Simulation summary

## SrEu2I6 (space group P-31m)
r²SCAN+rVV10 results
electron eff. mass (ab plane): 0.53 m_0
effective mass of electrons along the crystallographic c axis: 1.1 m_0

## RbTcBr5 (space group C2/c)
r²SCAN+rVV10 shifted to the HSE06 gap results
calculated absorption edge offset above E_g: 0.38 eV
E_onset (direct absorption, α = 10/μm): 2.22 eV
direct-transition absorption coefficient α(589 nm): 5.6 per μm
theoretical maximum power conversion efficiency of a 0.5 μm thick solar cell from direct absorption: 24.2 %

## Rb3Ca2PaS6 (space group C2/m)
r²SCAN+rVV10 results
E_above_hull: 0.0 meV atom⁻¹
cohesive energy (E_coh): 4.69 eV/atom
mass per unit volume: 3.81 g/cm3
energy of formation including the spin-orbit interaction: -2.007 eV/atom

## Zr3NiIr2Ga3 (space group P-62m)
DFT (r2SCAN) results
real part of the relative permittivity at 633 nm: 5.7
imaginary relative permittivity (2nk) at 633 nm: 24

## AgScSnSe4 (space group Imma)
r²SCAN+rVV10 results
number of electrons in occupied 4p states per Se atom: 4.7
occupied Se 4p band centre relative to E_F: -2.54 eV

## ZrMnNi4 (space group F-43m)
DFT (r2SCAN) results
net magnetization: 0.85 Bohr magnetons per atom

## C10H8N2O2S (space group P-1)
r²SCAN+rVV10 results
DOS effective mass m_d* of the conduction band: 8.2 m_0
conduction-band effective DOS at 300 K: 5.9e+20 per cm³
gap to the next-higher conduction band: 0.00 eV
effective mass of a hole (m*_h): 7.0 m_0
valence band DOS mass: 5.9 m_0
valence band effective density of states N_v at 300 K: 3.6e+20 per cm³

## Hg3BeTe4 (space group P-43m)
r²SCAN+rVV10 results
Bader volume averaged over Hg sites: 29.3 Å3
Bader volume averaged over Be sites: 3.3 Å3
Bader volume averaged over Te sites: 39.6 Å3

## SrAuGe (space group Pmmm)
DFT (r2SCAN) results
shortest Ge–Ge bond length: 2.46 angstrom
minimum gold–germanium bond distance d_min: 2.57 angstrom
minimum strontium–gold bond distance d_min: 3.33 angstrom

## C10H6AgNO2 (space group C2/c)
r²SCAN+rVV10 shifted to the HSE06 gap results
n(0): 1.91
high-frequency relative permittivity: 3.65
n(589 nm): 1.98
double refraction at long wavelengths: 0.547
589 nm birefringence: 0.625
Abbe number V_d: 17

## C10H22N4S2 (space group P2_1/c)
r²SCAN+rVV10 results
CBM effective mass: 5.60 m_0

## Cu3(TeO3)2I2 (space group C2/m)
r²SCAN+rVV10 results
hole effective mass along b: 1.4 m_0
hole mass 6° off the a-axis: 3.3 m_0
effective hole mass along a direction tilted 6° from the normal to the a–b plane: 12 m_0